Hf₄N (Pm3̄m, No. 221), (110) surface, outermost layer half a layer of Hf, subsurface Hf₂N | r²SCAN | γ_surf 2.3 J m⁻²
Zn₃CdS₄ (P4̄3m, No. 215), F dopant on a S site, under the most favorable growth conditions for the defect | r2SCAN with HSE06 band edges (remark: further charges may be stable) | formation energy in the +1 charge state with the Fermi level at the valence band maximum -0.69 eV | formation energy in the -1 charge state with the Fermi level at the valence band maximum 3.92 eV
AgCuBrCl2 (P-1) | r2SCAN+rVV10 | E above hull 34 meV/atom | cohesive energy (E_coh) 2.90 eV per atom | density 4.87 g/cm3
GaIn₂Cu₃Se₆ (C2, No. 5), antisite Ga on the In sublattice, Wyckoff site 2b, x = 0, y = 0.75, z = 0.5, growth conditions minimizing the defect formation energy | r2SCAN with HSE06 band edges | formation energy in the 0 charge state with the Fermi level at the valence band maximum 0.00 eV
bulk 2H-tungsten disulphide, interstitial N (Nᵢ) diffusion, q=0, unpaired electrons: 1 | CCSD(T) embedded in RPA+ (remark: The program warned of gap_may_close and lost_moment; this method missed its lab check) | migration energy within the (0 0 1) plane 2.86 eV
In₂Ag₂SeS₃ (C2, No. 5), Sr dopant on an Ag site | HSE | (+1/0) level relative to the valence band maximum 1.33 eV | (+1/0) level's depth below the conduction band minimum 0.02 eV
In₂CaAs₂ (R3̄m, No. 166), (101̄4) surface, outermost layer In, subsurface As | r2SCAN+rVV10 | azimuthally averaged tensile surface stress 0.2 N/m
GaSb₀.₄₈₉As₀.₅₁₁ (F4̄3m, No. 216), disordered solid solution | HSE | computed band gap 0.9 eV
zinc-blende InP (F-43m), Cd on In's site next to Zn on In's site | HSE (remark: Cd_In–Zn_In(-1) may not be converged) | net spin moment at charge -1 1 Bohr magnetons
barium pyrovanadate (P1̄, No. 2), (010) surface, outermost layer O, subsurface VO | r²SCAN | γ_surf 0.4 J m⁻²
PZT 25/75 (I4mm, No. 107), (110) surface, outermost layer half a layer of O, subsurface Pb, from the bulk band edges | r²SCAN | E_vac − E_VBM 5.5 eV
Ti₈N₅ (P4̄m2, No. 115), (100) surface, outermost layer Ti₄N₂, subsurface Ti₄N₃ | r²SCAN | vacuum work function 3.4 eV